crystal & space group & method & volume per atom [Å3/atom] \\
\hline
AlP & P63mc, no. 186 & r²SCAN+rVV10 & 20.4 \\
Bi2TiO5 & Cmc21, no. 36 & DFT-HSE06 & 16.0 \\